Simulation summary

r2SCAN meta-GGA run on rhombohedral Ti8Ga2C4Bi3 in R3, (0001)-oriented surface finished: workfunction = 4.42 eV
r2SCAN meta-GGA run on monoclinic Sc5Rh2 in C2/c, (1 1 1)-oriented surface finished: workfunction = 2.92 eV
r2SCAN meta-GGA run on Ru8Cu in P-3m1, (0001) surface finished: workfunction = 4.55 eV
r2SCAN meta-GGA run on rhombohedral In2Ti4N5 in R-3m, (0001)-oriented surface finished: workfunction = 3.24 eV
DFT (PBEsol) run on monoclinic Hf4Ti2C2N3 in C2/m, (1 3 1)-oriented surface finished: workfunction = 3.17 eV
r2SCAN meta-GGA run on monoclinic NaLi3Rh2O6 in C2/m, (1 0 -1)-oriented surface finished: workfunction = 4.33 eV
DFT-LDA run on pyrite-type nickel diphosphide, (1 1 0)-oriented surface, non-spin-polarized finished: workfunction = 5.12 eV
r2SCAN meta-GGA run on trigonal Au2Ti7N6 in P-3m1, (0001)-oriented surface finished: workfunction = 4.27 eV
r2SCAN meta-GGA run on tetragonal ZrAu4Al2 in I4/mmm, (1 1 0)-oriented surface finished: workfunction = 4.47 eV
r²SCAN+rVV10 run on orthorhombic rhodium monoarsenide (RhAs) in Pnma, (1 0 1)-oriented surface finished: workfunction = 5.16 eV
DFT (PBEsol) run on hexagonal Ca2Th3Ge3 in P6_3/mcm, (10-10)-oriented surface finished: workfunction = 3.78 eV
r2SCAN meta-GGA run on Mg3BeGa5 in P-62m, (10-10) surface finished: workfunction = 4.07 eV
r2SCAN meta-GGA run on Ta3Pt2 in I4/mmm, (110) surface finished: workfunction = 4.77 eV
r2SCAN meta-GGA run on tetragonal Zr6Pd2Hg in I4/mmm, (1 0 9)-oriented surface finished: workfunction = 3.95 eV
r2SCAN meta-GGA run on orthorhombic NiPt2Si6 in Immm, (1 0 1)-oriented surface, non-spin-polarized finished: workfunction = 4.56 eV
r2SCAN meta-GGA run on NbVCo2Si2 in P-4m2, (110) surface, no spin finished: workfunction = 4.04 eV
r2SCAN meta-GGA run on monoclinic Sc2ZrMoN4 in P2/c, (1 0 -1)-oriented surface finished: workfunction = 2.37 eV
r2SCAN meta-GGA run on tetragonal ZrGeSb in P4/nmm, (0 0 1)-oriented surface finished: workfunction = 4.91 eV
r2SCAN meta-GGA run on orthorhombic Hf4AsN4Te in Cmmm, (0 0 1)-oriented surface finished: workfunction = 5.84 eV
r2SCAN meta-GGA run on rhombohedral Ti4Ge2C3 in R-3m, (0001)-oriented surface finished: workfunction = 5.55 eV
r2SCAN meta-GGA run on YGe3 in Cmcm, (041) surface finished: workfunction = 4.30 eV
DFT (PBEsol) run on hexagonal Y5Ge3C in P6_3/mcm, (11-22)-oriented surface finished: workfunction = 3.31 eV
r2SCAN meta-GGA run on orthorhombic TiPd5In4 in Cmmm, (1 5 1)-oriented surface finished: workfunction = 4.45 eV
r²SCAN+rVV10 run on trigonal Zn2Ge2Te5 in P-3m1, (0001)-oriented surface finished: workfunction = 5.99 eV